DFT results

formula; symmetry; system; theory; remark; result
amorphous oxide with a metal composition of In:Ga:Zn = 10:1:1; -; "Zn atom (bonded to 4 O; 3.70 Å from the defect) at an O vacancy holding two H (charge 0; as two H on metals; the missing O was bonded to 2 In and 1 Ga; nearest metals In at 1.8 Å, In at 2.1 Å, Ga at 2.9 Å, In at 3.2 Å and In at 3.5 Å)"; DFT (r2SCAN); "such values missed their lab check; a learned potential made the glass"; "⁶⁷Zn NQCC (C_Q) 17.3 MHz; electric field gradient asymmetry parameter 0.32"
hafnium oxide HfO2; P4_2/nmc; Ag substituting for Hf; hybrid DFT (HSE06); a further charge may be stable; "q_max (stable charge states) 1 e; lower limit of the stable charge states -4 e"
bond scission step SiH3N(C(CH3)(NCH(CH3)2))(CH(CH3)2)(a) → SiH2N(C(CH3)(NCH(CH3)2))(CH(CH3)2)(a) + H(a) on the Co(0001) facet; -; -; harmonic transition-state theory on r²SCAN+rVV10//rev-vdW-DF2; "the same calculation in rev-vdW-DF2 missed its lab check on barriers; the path may rise further; it probably has a faster way to split; only an estimate, as no saddle converged; further bonds break past the saddle"; "300 °C reverse rate constant per site at unit coverages, log10(k/s⁻¹) -9.3; log10 of the probability of reaction per surface impingement from the gas at 300 °C -0.9"
amorphous oxide with a metal composition of In:Ga:Zn = 2:1:3; -; "O atom (bonded to 2 In and 1 Zn; 3.67 Å from the defect) at interstitial H (charge -1; as H on metal; nearest metals Zn at 1.7 Å, In at 1.9 Å, Zn at 2.9 Å, Zn at 3.4 Å and Ga at 3.5 Å)"; HSE06 on r²SCAN geometries; "such values missed their lab check; a learned potential made the glass; usually not the lowest form at this charge; includes a lasting rearrangement of the glass"; C_Q (e²qQ/h) of ¹⁷O -5.25 MHz
substitutional B_Si at the coincidence-site interface of C54-structure TiSi2(001) with wurtzite-structure AlN(000-1) terminated by N; -; one solute atom per 0.79 nm², matched at 4:9 surface cells, rotated by 0.1°, AlN strained by 2.5% and 1.9%, with a the shortest axis and c the longest; DFT (r2SCAN); "this method missed its lab check; an idealized interface, with no sites tried inside the AlN; a lower, rearranged form isn't counted; the conductor would break within itself first; the fracture surfaces are metastable"; "ΔW_sep per solute atom (Rice-Wang), solute on the TiSi2 fracture surface, negative for embrittlement 0.01 eV; segregation-induced change in W_sep per unit area (solute staying on the TiSi2 fracture surface) 0.00 J/m2"
(0001)-oriented wurtzite AlN between short-circuited oxygen-terminated RuO2(101) electrodes; -; 8 cation planes thick, rutile RuO2 strained to fit the film, single domain, polarized from bottom to top, with one N vacancy in the outermost layer at the bottom interface, one per 50 Å², neutral cell, planes counted from the interface that the polarization points away from; r²SCAN+rVV10; "not checked against measurements; an electrode reconstructed; the defect may be spread over several sites"; "defect-induced band shift in cation layer 1 with respect to the Fermi level -0.05 eV; defect-induced band shift in cation layer 2 with respect to the Fermi level -0.15 eV; defect-induced band shift in cation layer 3 with respect to the Fermi level -0.15 eV; defect-induced band shift in cation layer 4 with respect to the Fermi level -0.13 eV; defect-induced band shift in cation layer 5 with respect to the Fermi level -0.10 eV; defect-induced band shift in cation layer 6 with respect to the Fermi level -0.07 eV"
bilayer of α-In2Se3-type In2S3 (fourfold side up) on α-In2Se3-type In2S3 (fourfold side down) sliding from AbBcA BaCcB to AbBcA CbAaC stacking; -; at -4% biaxial strain, sites lettered from the bottom, anions in capitals; rev-vdW-DF2; "not checked against measurements; a layer's own planes slip at some shifts, so it may keep its form only by symmetry"; "formation energy of a shear domain wall within the FK model 0.644 eV/nm; tensile domain wall energy (Frenkel-Kontorova model) 1.225 eV/nm; domain wall (DW) width (tensile type, Frenkel-Kontorova estimate) 7.09 nm"
NbSi2; P6222; Ag migration by the vacancy mechanism, on Si's site, paired with a vacancy of Si; optB86b-vdW on r²SCAN geometries; the same calculation in r2SCAN missed its lab check; activation energy of diffusion at a fixed vacancy concentration 0.68 eV
transition state of the gas-phase abstraction Al(CH3CH(CH3)O)(CH3)2 + F → Al(CH3CH(CH3)O)(CH2)(CH3) + HF; -; doublet path; ωB97X-D3(BJ); -; "modulus of the imaginary frequency ω‡ 144 1/cm; length of the additional Al-F bond between the two reactants 2.05 Å; Mayer bond order of the extra aluminum–fluorine bond connecting the two reactant fragments 0.38; Hirshfeld partial charge summed over the first reactant's atoms 0.11 e; N_α − N_β on the first reactant fragment 0.95"
Al3Sc; Pm-3m; L12 structure, in compression along [111], other stresses relaxed; DFT (r2SCAN); -; "volumetric strain (expansion positive) under 0.8% compressive strain -0.6 %; volumetric strain (expansion positive) under 2% compressive strain -1.4 %; volumetric strain (expansion positive) under 4% compressive strain -2.6 %; volumetric strain (expansion positive) under 6% compressive strain -3.6 %; volumetric strain (expansion positive) under 8% compressive strain -4.5 %; volumetric strain (expansion positive) under 10% compressive strain -5.5 %"
HfZrO4; Pc; Rh on Hf's site, net spin 1 μB at charge -4 and 0 μB at charge -5, in a metastable form at charge -4; HISS; "it has rearranged away from the named sites; one charge is never the lowest (negative U); such values missed their lab check"; vertical photoionization energy for electron emission from charge state -5 2.23 eV
reaction Ni(tmeda)* → Ni(CH3N(CH3)CH2CHN(CH3)CH3)* + H* on Al-terminated NiAl(100); -; tmeda: tetramethylethylenediamine; optB88-vdW//rev-vdW-DF2; "the same calculation in rev-vdW-DF2 missed its lab check; the barrier may be too low, as DFT didn't follow the whole path"; activation barrier relative to the adsorbed reactant 1.19 eV
dissociation of adsorbed Si3H8 into adsorbed SiH3SiHSiH3 and H on CH2CHCH2-precovered Co/Si-terminated CoSi(100) (3.4 CH2CHCH2/nm²); -; 1.17 nm² cell; harmonic transition-state theory on optB88-vdW//rev-vdW-DF2; "the same calculation in rev-vdW-DF2 missed its lab check on clean surfaces' barriers; the layer rearranges into a higher form than its reference, and a lower one may exist; it may split as it lands"; "log10 of the forward rate coefficient in s⁻¹ at 200 °C 7.1; log10 of the forward rate coefficient in s⁻¹ at 300 °C 7.9; log10 of the forward rate coefficient in s⁻¹ at 400 °C 8.5"
gaseous BMe2(NiPr2); -; name: (diisopropylamino)dimethylborane; r²SCAN-D4//ωB97X-D3(BJ); this method's mean absolute error is over its lab check's limit; ionisation energy (vertical) 8.30 eV
amorphous oxide with a metal composition of In:Ga:Zn = 2:3:1; -; "H atom (of a hydroxyl; nearest O at 1.008 and 1.54 Å; its O has Ga at 2.03 Å (which has 6 O), Zn at 2.12 Å (5 O), In at 2.20 Å (6 O)) at interstitial H (charge -1; as a hydroxyl; nearest metals Zn at 2.3 Å, Zn at 2.4 Å, In at 2.6 Å, Ga at 2.6 Å and Ga at 2.7 Å)"; LAK on r²SCAN geometries; "such values missed their lab check, which had only other elements; a learned potential made the glass; metals trap two of the electrons, and in HSE06 such forms are almost never as stable as charge +1; includes a lasting rearrangement of the glass"; "²H QCC (C_Q) 0.165 MHz; electric field gradient asymmetry parameter 0.07"
amorphous oxide with a metal composition of In:Ga:Zn = 2:1:2; -; "Zn atom (bonded to 4 O and 1 H; to 4 O without the defect; 1.93 Å from the defect) at an O vacancy holding one H (charge -1; as H on metal; the missing O was bonded to 1 In, 1 Ga and 1 Zn; nearest metals Ga at 1.8 Å, Zn at 1.9 Å, Zn at 2.5 Å, In at 2.7 Å and Ga at 3.6 Å)"; HSE06 on r²SCAN geometries; "such values missed their lab check; a learned potential made the glass; it may ionize in a larger cell; metals trap two of the electrons, and in HSE06 such forms are almost never as stable as charge +1"; ⁶⁷Zn NQCC (C_Q) 17.3 MHz
gaseous TeCl(OtBu); -; name: (tert-butoxo)chlorotellurium; B2GP-PLYP-D3(BJ)//ωB97X-D3(BJ); not checked against measurements; "ionisation energy (vertical) 8.15 eV; IE_ad 8.00 eV; E(neutral) − E(anion) with both at the neutral equilibrium geometry 0.28 eV; adiabatic electron affinity (AEA) 1.92 eV; anion VDE 3.16 eV"
the reaction MoCl5* + H* → MoCl4* + HCl* on Mo(321) precovered with 10.8 H per nm²; -; 1.11 nm² cell; harmonic transition-state theory on r²SCAN+rVV10//rev-vdW-DF2; "the same calculation in rev-vdW-DF2 missed its lab check on clean surfaces' barriers; it may split as it lands; the barrier may be far too high, as the path may not begin at the reactant's lowest pose; the layer rearranges into a higher form than its reference, and a lower one may exist; the path's real top is probably higher; only an estimate, as no saddle converged; may be too fast, as any rise to the separated fragments isn't counted"; "200 °C forward rate constant per site at unit coverages, log10(k/s⁻¹) -8.6; 300 °C forward rate constant per site at unit coverages, log10(k/s⁻¹) -4.3; 400 °C forward rate constant per site at unit coverages, log10(k/s⁻¹) -1.2"
peracetic-acid oxidation of the Si-C linkage in Si(OH)F2-CH2SiH3, a molecular model of SiC or SiCO, in aqueous solution; -; 3 further explicit waters, etchant at 1 mol/L, multistep oxidation; ωB97M-V/C-PCM//B3LYP-D4; this method missed its lab check; "Gibbs free energy of the reactant complex relative to the separated reactants at 25 °C 27.6 kJ mol⁻¹; ΔG(INT1, adduct) at 25 °C relative to separated reactants 61.2 kJ mol⁻¹; ΔG‡ of TS2 (Si–O bond making with H transfer, 25 °C) measured from the separated reactants 91.0 kJ mol⁻¹; relative free energy at 25 °C of the adduct formed as the second intermediate, with the sum of the isolated reactants set to zero 45.9 kJ mol⁻¹; G_rel of the product complex (25 °C, reference: infinitely separated reactants) -287.8 kJ mol⁻¹"
monoclinic O2Zr; P2_1/c; complex formed by C substituting for O and Ta substituting for Zr, charge 0, spin 1/2, on the O site with 4 Zr at a mean 2.21 Å, about C1 symmetry, nucleus: Ta with 6 O at 1.95 to 2.28 Å and 1 C at 2.04 Å, part of the defect, 2.04 Å from the atom with the most spin; DD-PBE0 on HSE06 geometries; this charge is never the stable one; Voronoi atomic spin population ρ -0.008 electrons
the reaction CpH* → (Cp)* + H* on Al/Ru-terminated RuAl(110); -; -; rev-vdW-DF2; not checked against measurements; surface reaction energy ΔE, each adsorbate in its own cell -0.34 eV
the reaction Co(tmeda)Cl2* → Co(tmeda)Cl* + Cl* on Si-terminated CoSi2(111) precovered with 6.1 Co per nm²; -; 1.49 nm² cell, tmeda: tetramethylethylenediamine; harmonic transition-state theory on rev-vdW-DF2; "this method missed its lab check on clean surfaces' barriers; an adsorbed state may be short-lived; the saddle has no imaginary mode on a rigid slab; may be too fast, as any rise to the separated fragments isn't counted"; "log10 of the forward rate coefficient in s⁻¹ at 200 °C 12.3; log10 of the forward rate coefficient in s⁻¹ at 300 °C 12.3; log10 of the forward rate coefficient in s⁻¹ at 400 °C 12.4"
the reaction MoOCl4* → MoCl4* + O* on Si-terminated tetragonal MoSi2(112) precovered with 16.9 Si per nm²; -; 1.24 nm² cell; optB88-vdW//rev-vdW-DF2; "the same calculation in rev-vdW-DF2 missed its lab check on clean surfaces' barriers; the layer has a lower arrangement that the search missed; the surface itself rearranges; counts from the reactant's rearranged layer; only an estimate, as no saddle converged; the clean surface's value is doubtful"; transition-state destabilisation relative to the clean surface, both energies referenced to the gas (positive = less stable) 0.05 eV
rutile GeO2; P42/mnm; Mo on Ge's site, net spin 2 μB at charge 0 and 3 μB at charge -1; HISS; such barriers missed their lab check, and real ones can be far lower; "classical e⁻ capture barrier (CCD curve crossing, q_initial = 0) 0.00 eV; electron capture barrier from Marcus theory (initial charge state 0) 0.00 eV"